{"compound": "PdO2", "space_group": "R-3m", "method": "r2SCAN meta-GGA", "formation energy per atom [eV atom⁻¹]": -0.42}
{"compound": "AgScSe2", "space_group": "R-3m, #166", "system": "temperature: 300, bands: hse06, carriers: holes, doping: 19", "method": "perturbation theory (r2SCAN)", "AMSET input high-frequency relative permittivity": 9.2}
{"compound": "CsNbO2F2", "space_group": "Pc, #7", "method": "r2SCAN meta-GGA", "maximum thickness-mode coupling k_t² for longitudinal bulk acoustic waves [%]": 47.4, "highest longitudinal piezoelectric charge constant [pC/N]": 106.9, "e_33,max [C m⁻²]": 3.65, "maximum effective transverse piezoelectric coefficient e31,f [C m⁻²]": 5.22, "maximum longitudinal piezoelectric voltage coefficient [mV m/N]": 180.0, "max. harvester FoM e31,f²/ε [GPa]": 63.0}
{"compound": "Os2HfSi", "space_group": "Fm-3m, #225", "system": "temperature: 900, bands: hse06, carriers: holes, doping: 19", "method": "phonons at Γ and the response to a field (r2SCAN)", "ε_static as supplied to AMSET": 49.8, "effective polar-optical-phonon (POP) energy [meV]": 37}
{"compound": "CaSb2Te4", "space_group": "R-3m", "system": "temperature: 600, bands: hse06, carriers: holes, doping: 19", "method": "AMSET without the carriers' screening of phonons (r2SCAN's bands fitted to HSE06's, with spin-orbit coupling)", "Seebeck coefficient calculated with AMSET at 600 K and a hole concentration of 10¹⁹ cm⁻³ [μV K⁻¹]": 281, "maximum p-type power factor at 600 K from AMSET [μW/(cm K²)]": 4.1, "peak thermoelectric power factor (PF) for holes along the most favorable axis calculated with AMSET at 600 K [μW/(cm K²)]": 5.6, "AMSET p-type PF_best/PF_worst at 600 K and the optimal doping for the best axis": 5.2, "maximum p-type thermoelectric figure of merit at 600 K (assumed κ_L)": 0.21}
{"compound": "AgCrOF4", "space_group": "P4/n, #85", "method": "r2SCAN meta-GGA", "magnetic moment per atom [μB/atom]": 0.00}
{"compound": "Fr2Cs2Se", "space_group": "R-3m", "method": "linear response in r2SCAN", "r2SCAN electron-phonon coupling strength": 0.28}
{"compound": "AlTaO4 (aluminum tantalate)", "space_group": "Pbcn, #60", "method": "r2SCAN meta-GGA", "rigidity modulus [GPa]": 143, "Young's modulus [GPa]": 363}
{"compound": "NdCrB4", "space_group": "Cmmm, #65", "method": "r2SCAN meta-GGA", "remark": "4f levels left out", "calculated energy gap [eV]": 0.00}
{"compound": "Ti2O3F2", "space_group": "C2/c, #15", "method": "HSE06 hybrid DFT", "calculated energy gap [eV]": 4.21}
{"compound": "ordered Hf0.25Ti0.75O2", "space_group": "Cm, #8", "system": "gap: G0W0", "method": "derived from HSE06+D3, and from the Bethe-Salpeter equation (on r2SCAN's bands, from G0W0's gap), with any spin-orbit correction", "spin-orbit-corrected transition energy of the lowest dipole-allowed exciton [eV]": 4.01}
{"compound": "(221)-oriented perovskite CaNiH3 surface", "system": "spin polarization neglected", "method": "r2SCAN meta-GGA", "surface energy σ [J/m^2]": 1.05}
{"compound": "BeAlAsSe", "space_group": "Pmn21, #31", "method": "r2SCAN+rVV10", "volume [Å³ per atom]": 19.9}
{"compound": "ordered LaGa0.5Al0.5O3", "space_group": "P21/c, #14", "method": "HSE06 hybrid DFT", "calculated smallest direct gap [eV]": 5.80, "calculated E_g^SOC [eV]": 5.76, "ρ [g/cc]": 6.92, "energy relative to competing phases [meV per atom]": 14}
{"compound": "AgRhSe2", "space_group": "R3m, #160", "method": "r2SCAN+rVV10", "formation energy per atom [eV atom⁻¹]": -0.33}
{"compound": "MgAgB", "space_group": "P-3m1", "system": "spin-orbit: if heavy", "method": "isotropic Eliashberg theory in r2SCAN", "T_c (isotropic Migdal–Eliashberg) [K]": 0.3}
{"compound": "SrGd2ThAs4", "space_group": "P2/c, #13", "method": "HSE06 hybrid DFT", "calculated smallest direct gap [eV]": 0.11}
{"compound": "Hf2WOs", "space_group": "Fm-3m", "method": "G0W0 from r2SCAN", "hot-electron lifetime at 2 eV (G0W0) [fs]": 13.1, "G0W0 electron inelastic scattering length at 2 eV [nm]": 6.1, "G0W0 electron inelastic scattering length at 5 eV [nm]": 1.2, "G0W0 quasiparticle lifetime of holes 2 eV below the Fermi level [fs]": 4.3, "hole IMFP at 2 eV (G0W0) [nm]": 1.1}
{"compound": "Mn3Fe2Ge3", "space_group": "P63/mcm, #193", "method": "r2SCAN, for the best-conducting or the mean polarisation", "remark": "above a zero of ε1 at 1.07 eV that is too damped to count", "ħω_p of the lowest plasmon (most conductive polarisation or polarisation average) [eV]": 18.46}
{"compound": "SrCo2Al9", "space_group": "I41/amd", "method": "phonons alone in r2SCAN, at 300 K", "mean free path of conduction electrons at 300 K with the r2SCAN meta-GGA [nm]": 4.1}
{"compound": "Co2RhS4", "space_group": "Imma", "method": "r2SCAN meta-GGA", "ρ [g/cc]": 5.16, "energy relative to competing phases [meV per atom]": 7, "atomization energy per atom [eV atom⁻¹]": 4.39}
{"compound": "BaMnO3", "space_group": "Pnma", "system": "temperature: 300", "method": "Boltzmann equation in r2SCAN", "mean phonon Γ/ω (r2SCAN, 300 K) [%]": 2.0, "off-diagonal share of the lattice thermal conductivity at 300 K from r2SCAN Boltzmann transport [%]": 4.09}
{"compound": "(10-17)-oriented LuCuZn2Te4 surface", "space_group": "R3m, #160", "method": "r2SCAN+rVV10", "surface energy σ [J/m^2]": 0.57}
{"compound": "(100)-oriented ordered Hg0.25Cd0.75Te surface", "space_group": "P-43m, #215", "method": "r2SCAN+rVV10", "surface energy σ [J/m^2]": 0.34}